- AlBiTe [Cmc21], on the lattice of AlBiSe: r2SCAN electronic density of states near the Fermi level (within about 0.2 eV) 0.202 states/eV per atom